Calculated properties

crystal & symmetry & functional & bare conduction-electron plasma energy E_p [eV] & minimum Drude plasma frequency over polarization directions [eV] & first (lowest) plasmon energy [eV] & plasmonic quality factor −ε_1/ε_2 at 633 nm & solar absorptance at zero transmittance [%] & visible light transmission (VLT) through a 10 nm film [%] \\
\hline
Ga₂Cu₉Sr₃ & Immm, orthorhombic & r2SCAN meta-GGA & 4.33 & 2.44 & 10.96 & 0.82 & 34 & 40 \\
ZnCu₂Ba & R3̄m, rhombohedral & r2SCAN meta-GGA & 5.14 & 3.19 & 7.66 & 0.80 & 36 & 43 \\
Sn₂Zn₂Sr & I4/mmm, tetragonal & r2SCAN meta-GGA & 5.37 & 2.26 & 12.18 & 0.10 & 36 & 22 \\
RhPd2Sn4 & C2/m & r2SCAN meta-GGA & 4.30 & 3.43 & 14.81 & 0.18 & 38 & 24 \\